DFT results

At the r2SCAN meta-GGA level, MgZnO2 (Pmc21) with Mo on 6.25% of the Mg sites (1.3×10²¹ cm⁻³) (ordered alloy, periodic array of neutral dopants, at the undoped r2SCAN lattice, site symmetry 1, no spin-orbit coupling) (remark: not checked against measurements; another form is close in energy, and other methods may prefer it) shows an E<sub>F</sub> relative to the CB edge of 1.108 eV. At the TASK on r2SCAN geometries level, BAs (F-43m) with Se on 1.56% of the As sites (5.7×10²⁰ cm⁻³) (periodic array of neutral dopants, at the undoped r2SCAN lattice, no spin-orbit coupling) (remark: not checked against measurements) shows an E<sub>F</sub> relative to the CB edge of 0.187 eV. At the LAK on r2SCAN geometries level, Sn-substituted BP (F-43m, B-site dopant fraction 3.12%, dopant concentration 1.3×10²¹ cm⁻³) (neutral dopants on a regular lattice, r2SCAN cell of the dopant-free crystal, SOC off) (remark: not checked against measurements) shows a Fermi level position above the conduction band edge of the undoped host in the rigid-band approximation (RBA) at the same electron count of 0.296 eV and a rigid-band DOS at E<sub>F</sub> of the host at the same n-type carrier concentration of 6.9e+21 per eV per cm³. According to r2SCAN meta-GGA, F-43m BP containing 6.7×10²⁰ cm⁻³ of C_B defects (1.56% of B sites) (neutral dopants on a regular lattice, r2SCAN cell of the dopant-free crystal, SOC off) (remark: not checked against measurements) has an E<sub>F</sub> − E<sub>CBM</sub> of the pure host at equal electron concentration with a homogeneous compensating background charge of 0.193 eV. At the r2SCAN meta-GGA level, anatase TiO<sub>2</sub> (I41/amd) with Sb/(Sb+Ti) = 6.25% (1.8×10²¹ cm⁻³) (neutral dopants on a regular lattice, r2SCAN cell of the dopant-free crystal, SOC off) (remark: not checked against measurements) shows a Fermi level position above the conduction band edge of the undoped host in the rigid-band approximation (RBA) at the same electron count of 0.449 eV and a rigid-band DOS at E<sub>F</sub> of the host at the same n-type carrier concentration of 8.6e+21 per eV per cm³. According to LAK on r2SCAN geometries, CdTe (F-43m) with Al on 3.12% of the Cd sites (4.5×10²⁰ cm⁻³) (periodic array of neutral dopants, at the undoped r2SCAN+rVV10 lattice, no spin-orbit coupling) (remark: not checked against measurements; the sampled k-points may miss some valleys) has an E<sub>F</sub> − E<sub>CBM</sub> of the pure host at equal electron concentration with a homogeneous compensating background charge of 0.967 eV. At the TASK on r2SCAN geometries level, BP (F-43m) with Sn on 1.56% of the B sites (6.7×10²⁰ cm⁻³) (periodic array of neutral dopants, at the undoped r2SCAN lattice, no spin-orbit coupling) (remark: not checked against measurements) shows a Fermi level position above the conduction band edge of the undoped host in the rigid-band approximation (RBA) at the same electron count of 0.199 eV and a rigid-band DOS at E<sub>F</sub> of the host at the same n-type carrier concentration of 4.9e+21 per eV per cm³. According to r2SCAN meta-GGA, I_S-doped cubic ZnS (F-43m) at 3.12% S-site occupancy (8.0×10^20 cm^-3) (neutral dopants on a regular lattice, r2SCAN cell of the dopant-free crystal, SOC off) (remark: not checked against measurements; the sampled k-points may miss some valleys) has an E<sub>F</sub> relative to the CB edge of 0.983 eV. At the r2SCAN meta-GGA level, wurtzite-structure CdS (P6₃mc) with an I concentration of 1.2×10²¹ cm⁻³, i.e. 6.25% of the S replaced (periodic impurity array (q = 0), undoped r2SCAN+rVV10 latt. params., w/o SOC) (remark: not checked against measurements) shows a Fermi level position above the conduction band edge of the undoped host in the rigid-band approximation (RBA) at the same electron count of 1.348 eV and a rigid-band DOS at E<sub>F</sub> of the host at the same n-type carrier concentration of 2.3e+21 per eV per cm³. At the TASK on r2SCAN geometries level, Si-substituted BAs (F-43m, B-site dopant fraction 6.25%, dopant concentration 2.3×10²¹ cm⁻³) (neutral dopants on a regular lattice, r2SCAN cell of the dopant-free crystal, SOC off) (remark: not checked against measurements) shows a Fermi level position above the conduction band edge of the undoped host in the rigid-band approximation (RBA) at the same electron count of 0.464 eV and a rigid-band DOS at E<sub>F</sub> of the host at the same n-type carrier concentration of 8.9e+21 per eV per cm³. At the HSE06 on r2SCAN geometries level, F-43m AlP containing 7.6×10²⁰ cm⁻³ of Te_P defects (3.12% of P sites) (neutral dopants on a regular lattice, r2SCAN cell of the dopant-free crystal, SOC off) (remark: not checked against measurements) shows a Fermi level position above the conduction band edge of the undoped host in the rigid-band approximation (RBA) at the same electron count of 0.363 eV and a rigid-band DOS at E<sub>F</sub> of the host at the same n-type carrier concentration of 3.6e+21 per eV per cm³. According to TASK on r2SCAN geometries, Ge-substituted BAs (F-43m, B-site dopant fraction 6.25%, dopant concentration 2.3×10²¹ cm⁻³) (neutral dopants on a regular lattice, r2SCAN cell of the dopant-free crystal, SOC off) (remark: not checked against measurements) has an E<sub>F</sub> − E<sub>CBM</sub> of the pure host at equal electron concentration with a homogeneous compensating background charge of 0.468 eV. According to r2SCAN meta-GGA, R3m InGaZnO<sub>4</sub> with 11.1% of the Ga atoms replaced by P (1.4×10²¹ cm⁻³) (non-SOC calculation, crystal with distinct Ga and Zn layers, ordered array of charge-neutral dopants, local symmetry C<sub>s</sub>, undoped lattice constants from r2SCAN) (remark: not checked against measurements; another form is close in energy, and other methods may prefer it) has an E<sub>F</sub> relative to the CB edge of 1.867 eV. At the HSE06 on r2SCAN geometries level, Nb-doped cubic SrTiO<sub>3</sub> (Pm-3m) with 12.5% of the Ti sites substituted (2.1×10²¹ cm⁻³) (neutral dopants on a regular lattice, r2SCAN cell of the dopant-free crystal, SOC off) (remark: not checked against measurements; forms that distort the whole host were lower) shows an E<sub>F</sub> − E<sub>CBM</sub> of the pure host at equal electron concentration with a homogeneous compensating background charge of 0.262 eV. According to TASK on r2SCAN geometries, F-43m GaSb containing 2.7×10²⁰ cm⁻³ of Se_Sb defects (1.56% of Sb sites) (periodic impurity array (q = 0), undoped r2SCAN+rVV10 latt. params., w/o SOC) (remark: not checked against measurements) has a Fermi level position above the conduction band edge of the undoped host in the rigid-band approximation (RBA) at the same electron count of 0.431 eV and a rigid-band DOS at E<sub>F</sub> of the host at the same n-type carrier concentration of 2e+21 per eV per cm³. At the LAK on r2SCAN geometries level, F-43m BAs containing 5.7×10²⁰ cm⁻³ of Te_As defects (1.56% of As sites) (neutral dopants on a regular lattice, r2SCAN cell of the dopant-free crystal, SOC off) (remark: not checked against measurements) shows a Fermi level position above the conduction band edge of the undoped host in the rigid-band approximation (RBA) at the same electron count of 0.193 eV and a rigid-band DOS at E<sub>F</sub> of the host at the same n-type carrier concentration of 4.7e+21 per eV per cm³. At the LAK on r2SCAN geometries level, α-Ga2O3 (R-3c) with Nb on 1.56% of the Ga sites (6.5×10²⁰ cm⁻³) (periodic array of neutral dopants, at the undoped r2SCAN lattice, no spin-orbit coupling) (remark: not checked against measurements; dopant states pin the Fermi level, so the carrier count is an estimate) shows a Fermi level position above the conduction band edge of the undoped host in the rigid-band approximation (RBA) at the same electron count of 0.099 eV and a rigid-band DOS at E<sub>F</sub> of the host at the same n-type carrier concentration of 3e+20 per eV per cm³. At the HSE06 on r2SCAN geometries level, Zn2SnO4 (P4122) with Ti on 12.5% of the Zn sites (3.1×10²¹ cm⁻³) (periodic array of neutral dopants, site beside 6 O, at the undoped r2SCAN lattice, no spin-orbit coupling) (remark: not checked against measurements; the Fermi level is uncertain) shows an E<sub>F</sub> relative to the CB edge of 1.899 eV. At the LAK on r2SCAN geometries level, F-43m InSb containing 4.5×10²⁰ cm⁻³ of Si_In defects (3.12% of In sites) (periodic impurity array (q = 0), undoped r2SCAN+rVV10 latt. params., w/o SOC) (remark: not checked against measurements; the Fermi level is uncertain; the sampled k-points may miss some valleys) shows an E<sub>F</sub> relative to the CB edge of 0.935 eV. At the r2SCAN meta-GGA level, Ta-doped cubic SrTiO<sub>3</sub> (Pm-3m) with 6.25% of the Ti sites substituted (1.0×10²¹ cm⁻³) (neutral dopants on a regular lattice, r2SCAN cell of the dopant-free crystal, SOC off) (remark: not checked against measurements; forms that distort the whole host were lower) shows an E<sub>F</sub> − E<sub>CBM</sub> of the pure host at equal electron concentration with a homogeneous compensating background charge of 0.153 eV. At the r2SCAN meta-GGA level, InAlP<sub>2</sub> in space group P-4m2 doped to 1.4×10²¹ cm⁻³ with Se on the P sublattice (6.25% of sites) (ordered alloy, neutral dopants in a periodic supercell, undoped r2SCAN lattice parameters, without SOC) (remark: not checked against measurements; the sampled k-points may miss some valleys) shows an E<sub>F</sub> − E<sub>CBM</sub> of the pure host at equal electron concentration with a homogeneous compensating background charge of 0.383 eV. According to LAK on r2SCAN geometries, Zn<sub>2</sub>SnO<sub>4</sub> (P<sub>4122</sub>) doped with 3.1×10^21 cm^-3 Cl on O sites (6.25% substitution) (periodic array of neutral dopants, site beside 3 Zn and 1 Sn, at the undoped r2SCAN lattice, no spin-orbit coupling) (remark: not checked against measurements) has an E<sub>F</sub> relative to the CB edge of 1.833 eV. At the TASK on r2SCAN geometries level, heavily iodine-doped SnO<sub>2</sub> (P42/mnm) with 1.04% oxygen-site substitution (5.7×10²⁰ cm⁻³) (q = 0 dopants in a periodic supercell, undoped-host r2SCAN lattice parameters, site symmetry C<sub>s</sub>, scalar-relativistic) (remark: not checked against measurements; another form is close in energy, and other methods may prefer it) shows a Fermi level position above the conduction band edge of the undoped host in the rigid-band approximation (RBA) at the same electron count of 0.827 eV and a rigid-band DOS at E<sub>F</sub> of the host at the same n-type carrier concentration of 1.2e+21 per eV per cm³. According to HSE06 on r2SCAN geometries, F-43m AlAs containing 3.4×10²⁰ cm⁻³ of Se_As defects (1.56% of As sites) (neutral dopants on a regular lattice, r2SCAN cell of the dopant-free crystal, SOC off) (remark: not checked against measurements) has an E<sub>F</sub> − E<sub>CBM</sub> of the pure host at equal electron concentration with a homogeneous compensating background charge of 0.228 eV. According to LAK on r2SCAN geometries, anatase TiO<sub>2</sub> (I41/amd) with Ta/(Ta+Ti) = 6.25% (1.8×10²¹ cm⁻³) (neutral dopants on a regular lattice, r2SCAN cell of the dopant-free crystal, SOC off) (remark: not checked against measurements) has a Fermi level position above the conduction band edge of the undoped host in the rigid-band approximation (RBA) at the same electron count of 0.437 eV and a rigid-band DOS at E<sub>F</sub> of the host at the same n-type carrier concentration of 8.8e+21 per eV per cm³. At the LAK on r2SCAN geometries level, In<sub>2</sub>O<sub>3</sub> (Ia-3) doped on In sites at an atomic ratio P/(P + In) = 6.25% (1.9×10²¹ cm⁻³) (uncharged dopants in a regular array, each next to 6 oxygen atoms, r2SCAN lattice as before doping, point symmetry 2 at the dopant, SOC ignored) (remark: not checked against measurements; the host is distorted throughout the cell) shows an E<sub>F</sub> − E<sub>CBM</sub> of the pure host at equal electron concentration with a homogeneous compensating background charge of 2.288 eV. According to LAK on r2SCAN geometries, In2O3 (Ia-3) with Si on 1.56% of the In sites (4.8×10²⁰ cm⁻³) (periodic array of neutral dopants, site beside 6 O, at the undoped r2SCAN lattice, site symmetry -3, no spin-orbit coupling) (remark: not checked against measurements; another form is close in energy, and other methods may prefer it) has an E<sub>F</sub> − E<sub>CBM</sub> of the pure host at equal electron concentration with a homogeneous compensating background charge of 0.814 eV. At the TASK on r2SCAN geometries level, Br-doped cubic ZnS (F-43m) with 6.25% of the S sites substituted (1.6×10²¹ cm⁻³) (neutral dopants on a regular lattice, r2SCAN cell of the dopant-free crystal, SOC off) (remark: not checked against measurements; the Fermi level is uncertain; the sampled k-points may miss some valleys) shows an E<sub>F</sub> relative to the CB edge of 0.966 eV. According to r2SCAN meta-GGA, rutile GeO<sub>2</sub> (P42/mnm) with Sb at 4.17% of the Ge positions and a dopant density of 1.5 × 10²¹ /cm³ (neutral dopants on a regular lattice, r2SCAN cell of the dopant-free crystal, SOC off) (remark: not checked against measurements) has a Fermi level position above the conduction band edge of the undoped host in the rigid-band approximation (RBA) at the same electron count of 1.286 eV and a rigid-band DOS at E<sub>F</sub> of the host at the same n-type carrier concentration of 2.3e+21 per eV per cm³. According to LAK on r2SCAN geometries, Al_Zn-doped cubic ZnS (F-43m) at 1.56% Zn-site occupancy (4.0×10^20 cm^-3) (neutral dopants on a regular lattice, r2SCAN cell of the dopant-free crystal, SOC off) (remark: not checked against measurements) has an E<sub>F</sub> − E<sub>CBM</sub> of the pure host at equal electron concentration with a homogeneous compensating background charge of 0.680 eV. According to LAK on r2SCAN geometries, anatase TiO<sub>2</sub> (I41/amd) with H/(H+O) = 3.12% (1.8×10²¹ cm⁻³) (neutral dopants on a regular lattice, r2SCAN cell of the dopant-free crystal, SOC off) (remark: not checked against measurements) has a Fermi level position above the conduction band edge of the undoped host in the rigid-band approximation (RBA) at the same electron count of 0.437 eV and a rigid-band DOS at E<sub>F</sub> of the host at the same n-type carrier concentration of 8.8e+21 per eV per cm³. At the TASK on r2SCAN geometries level, Ge-doped cubic BN (F-43m) with 3.12% of the B sites substituted (2.7×10²¹ cm⁻³) (neutral dopants on a regular lattice, r2SCAN cell of the dopant-free crystal, SOC off) (remark: not checked against measurements) shows a Fermi level position above the conduction band edge of the undoped host in the rigid-band approximation (RBA) at the same electron count of 0.785 eV and a rigid-band DOS at E<sub>F</sub> of the host at the same n-type carrier concentration of 5.5e+21 per eV per cm³.